DFT results

compound  space group  method  remark  formation energy per atom [eV atom⁻¹]
TlInSe2O6F2  Pm  PBEsol  -  -1.22
LiScSSe  R3m, No. 160  LAK  doubtful: it includes the strain energy of another functional's geometry  -1.86
Pd2LaBaP2  P-3m1, No. 164  LDA  -  -1.19
MoSnPt2Se8  P2/m  optB88-vdW  -  -0.30
Ga2S2BrI  Pmm2  PET-OMat-S+D3(BJ) (machine-learned potential)  -  -0.74
GaAlIn2Te4  C2, No. 5  vdW-DF2  doubtful: this method may have relaxed the cell to another structure than the given one  -0.40
stannite copper cadmium tin sulphide  -  LDA  -  -0.52
Cr3VB2  Fmm2, No. 42  HSE06  -  0.06
Sr2NF  Fd-3m  r2SCAN+D3(BJ)-ATM  doubtful: it includes the strain energy of another functional's geometry  -2.13
PdV2N  R3m, No. 160  r2SCAN+rVV10  -  -0.84
ZnGa2GeO6  R3, No. 146  SevenNet-0 (machine-learned potential)  -  -1.71
AuCs2H5  I4mm, No. 107  PBEsol+SOC  doubtful: it includes the strain energy of another functional's geometry  -0.21